{"compound": "CaFeIrP2", "space_group": "I-4m2", "system": "neutral V_P defect, 25-atom cell", "method": "GGA-PBEsol", "mean density of states in a window of roughly ±0.4 eV centred on E_F [states/eV per atom]": 0.516}